C4H14I2CoN2O6 [P21/c]
functional: PBEsol
mean distance from the I site to its 5 nearest neighbours: 2.671 Å